First-principles data

With HSE06 on r2SCAN geometries, we obtain for a Ga atom (bonded to 4 O; 3.25 Å from the defect) at interstitial H (charge -1; as H on metal; nearest metals In at 1.8 Å, Ga at 1.9 Å, Ga at 2.6 Å, In at 2.7 Å and Ga at 3.2 Å) in amorphous In-Ga oxide (In:Ga = 1:2) (remark: such values missed their lab check; a learned potential made the glass; usually not the lowest form at this charge) a nuclear quadrupole coupling constant C_Q of ⁷¹Ga of -10.2 MHz.

With HSE06 on r2SCAN geometries, we obtain for a Ga atom (bonded to 4 O; 3.67 Å from the defect) at interstitial H (charge -1; as a hydroxyl; nearest metals Ga at 2.4 Å, Ga at 2.5 Å, Ga at 2.5 Å, Ga at 2.7 Å and Ga at 2.9 Å) in amorphous ternary oxide containing gallium and zinc in a mole ratio of 5 to 1 (remark: such values missed their lab check; a learned potential made the glass; metals trap two of the electrons; includes a lasting rearrangement of the glass) a nuclear quadrupole coupling constant C_Q of ⁷¹Ga of 13.2 MHz.

Calculations on a Ga atom (bonded to 4 O; 3.85 Å from the defect) at interstitial H (charge -1; as H on metal; nearest metals Zn at 1.7 Å, Ga at 1.8 Å, Zn at 2.6 Å, Ga at 2.7 Å and Zn at 2.7 Å) in amorphous Ga-Zn oxide (Ga:Zn = 1:1) with LAK on r2SCAN geometries (remark: such values missed their lab check; a learned potential made the glass; usually not the lowest form at this charge) yield a nuclear quadrupole coupling constant C_Q of ⁷¹Ga of 13.1 MHz.

Calculations on a Ga atom (bonded to 5 O; 3.86 Å from the defect) at an O vacancy holding one H (charge -1; as H on metal; the missing O was bonded to 1 In, 2 Ga and 1 Zn; nearest metals Zn at 2.1 Å, In at 2.2 Å, Ga at 2.2 Å, Ga at 2.8 Å and Zn at 3.1 Å) in amorphous In-Ga-Zn oxide (In:Ga:Zn = 1:4:1) with HSE06 on r2SCAN geometries (remark: such values missed their lab check; a learned potential made the glass; it may ionize in a larger cell; metals trap two of the electrons, and in HSE06 such forms are almost never as stable as charge +1) yield a nuclear quadrupole coupling constant C_Q of ⁷¹Ga of -22.2 MHz.

With DFT (r2SCAN), we obtain for a Ga atom (bonded to 6 O; 3.47 Å from the defect) at an O vacancy with one H 2.9 Å away (charge -1; as H on metal; the missing O was bonded to 3 Ga; the metals nearest to the vacant site are Ga at 1.3 Å, Ga at 1.6 Å, Ga at 2.6 Å, Ga at 3.5 Å and Ga at 3.5 Å) in am-Ga₂O₃ (remark: such values missed their lab check; a learned potential made the glass; metals trap two of the electrons) a nuclear quadrupole coupling constant C_Q of ⁷¹Ga of -7.5 MHz and a quadrupolar asymmetry of 0.59.

With r2SCAN with semicore states, we obtain for a Ga atom (bonded to 4 O at 1.83 to 1.93 Å) in amorphous ternary oxide containing indium and gallium in a mole ratio of 3 to 1 (defect-free, quenched sample 6) (remark: such values missed their lab check; a learned potential made the glass) a nuclear quadrupole coupling constant C_Q of ⁷¹Ga of -12.3 MHz.

With DFT (r2SCAN), we obtain for a Ga atom (bonded to 5 O; 3.98 Å from the defect) at an O vacancy (charge +2; the missing O was bonded to 3 Ga; nearest metals Ga at 2.5 Å, Ga at 3.3 Å, Zn at 3.3 Å, Zn at 3.4 Å and Ga at 3.5 Å) in amorphous ternary oxide containing gallium and zinc in a mole ratio of 2 to 1 (remark: such values missed their lab check; a learned potential made the glass; includes a lasting rearrangement of the glass) a nuclear quadrupole coupling constant C_Q of ⁷¹Ga of 20.9 MHz and a quadrupolar asymmetry of 0.38.

Calculations on a Ga atom (bonded to 4 O; 3.50 Å from the defect) at an O vacancy (charge +2; the missing O was bonded to 1 Ga and 2 Zn; nearest metals Zn at 2.2 Å, Ga at 2.7 Å, Zn at 2.8 Å, Zn at 3.0 Å and Ga at 3.5 Å) in a-InGaZnO₄ model prepared by cooling at 3 K/ps with HSE06 on r2SCAN geometries (remark: such values missed their lab check; a learned potential made the glass; includes a lasting rearrangement of the glass) yield a nuclear quadrupole coupling constant C_Q of ⁷¹Ga of 18.7 MHz.

With LAK on r2SCAN geometries, we obtain for a Ga atom (bonded to 4 O; 2.70 Å from the defect) at an O vacancy (charge +2; the missing O was bonded to 3 In and 1 Ga; nearest metals In at 2.4 Å, In at 2.5 Å, Ga at 2.7 Å, In at 2.7 Å and Ga at 3.2 Å) in amorphous ternary oxide containing indium and gallium in a mole ratio of 1 to 1 (remark: such values missed their lab check; a learned potential made the glass; the structure isn't a minimum in HSE06) a nuclear quadrupole coupling constant C_Q of ⁷¹Ga of 18.4 MHz.

With LAK on r2SCAN geometries, we obtain for a Ga atom (bonded to 5 O at 1.81 to 2.08 Å) in amorphous ternary oxide containing gallium and zinc in a mole ratio of 1 to 2 (defect-free, quenched sample 5) (remark: such values missed their lab check; a learned potential made the glass) a nuclear quadrupole coupling constant C_Q of ⁷¹Ga of -23.7 MHz.

Calculations on a Ga atom (bonded to 5 O; 2.35 Å from the defect) at interstitial H (charge +1; as a hydroxyl; nearest metals Ga at 2.3 Å, Ga at 2.4 Å, In at 2.8 Å, Ga at 2.9 Å and In at 3.0 Å) in amorphous In-Ga-Zn oxide (In:Ga:Zn = 1:2:1) with HSE06 on r2SCAN geometries (remark: such values missed their lab check; a learned potential made the glass; includes a lasting rearrangement of the glass) yield a nuclear quadrupole coupling constant C_Q of ⁷¹Ga of 24.6 MHz.

Calculations on a Ga atom (bonded to 5 O; to 6 O without the defect; 2.39 Å from the defect) at an O vacancy with one H 2.3 Å away (charge -1; as H on metal; the missing O was bonded to 2 In and 2 Ga; the metals nearest to the vacant site are In at 1.8 Å, Ga at 2.2 Å, In at 2.4 Å, Ga at 2.4 Å and In at 2.8 Å) in a-In–Ga–Zn–O with cation ratio In:Ga:Zn = 3:2:1 with HSE06 on r2SCAN geometries (remark: such values missed their lab check; a learned potential made the glass; metals trap two of the electrons, and in HSE06 such forms are almost never as stable as charge +1) yield a nuclear quadrupole coupling constant C_Q of ⁷¹Ga of -7.3 MHz.

With HSE06 on r2SCAN geometries, we obtain for a Ga atom (bonded to 4 O; 3.21 Å from the defect) at an O vacancy (charge 0; the missing O was bonded to 2 In, 1 Ga and 1 Zn; nearest metals Zn at 1.7 Å, Ga at 2.0 Å, In at 2.4 Å, In at 2.6 Å and Ga at 3.2 Å) in a-In–Ga–Zn–O with cation ratio In:Ga:Zn = 4:1:1 (remark: such values missed their lab check; a learned potential made the glass) a nuclear quadrupole coupling constant C_Q of ⁷¹Ga of 16.1 MHz.

Calculations on a Ga atom (bonded to 5 O; 2.83 Å from the defect) at an O vacancy (charge +2; the missing O was bonded to 1 In and 2 Ga; nearest metals Ga at 2.2 Å, Ga at 2.4 Å, Ga at 2.8 Å, Ga at 2.8 Å and In at 2.9 Å) in amorphous ternary oxide containing indium and gallium in a mole ratio of 1 to 5 with DFT (r2SCAN) (remark: such values missed their lab check; a learned potential made the glass) yield a nuclear quadrupole coupling constant C_Q of ⁷¹Ga of 12.2 MHz and a quadrupolar asymmetry of 0.51.

Calculations on a Ga atom (bonded to 4 O; 3.49 Å from the defect) at an O vacancy (charge +2; the missing O was bonded to 1 In and 2 Ga; nearest metals Ga at 2.0 Å, In at 2.0 Å, Ga at 3.0 Å, Ga at 3.1 Å and Ga at 3.5 Å) in amorphous In-Ga-Zn oxide (In:Ga:Zn = 2:3:1) with HSE06 on r2SCAN geometries (remark: such values missed their lab check; a learned potential made the glass) yield a nuclear quadrupole coupling constant C_Q of ⁷¹Ga of 21.6 MHz.

With DFT (r2SCAN), we obtain for a Ga atom (neighbours O at 1.81, 1.82 and 1.89 Å; H at 1.65 Å; nearest metal In at 3.30 Å; 1.65 Å from the defect) at an O vacancy holding two H (charge 0; as two H on metals; the missing O was bonded to 2 In and 1 Ga; nearest metals Ga at 1.9 Å, In at 2.0 Å, In at 2.1 Å, In at 3.4 Å and In at 3.8 Å) in amorphous ternary oxide containing indium and gallium in a mole ratio of 2 to 1 (remark: such values missed their lab check; a learned potential made the glass; the structure isn't a minimum in HSE06; includes a lasting rearrangement of the glass) a nuclear quadrupole coupling constant C_Q of ⁷¹Ga of 14.1 MHz and a quadrupolar asymmetry of 0.64.